Calculated properties

Formula	Space group	Method	Result	expt.
α-HgI2	P42/nmc	rev-vdW-DF2	c33 15.38 GPa; c44 6.68 GPa; ν_H 0.326	Poisson's ratio = 0.328 (tetragonal, 293 K, Hill average of single-crystal elastic constants, ultrasonic pulse)
tetragonal InScN2	P4/mmm, tetragonal	DFT (PBEsol)	c33 310.6 GPa; c44 129.1 GPa	-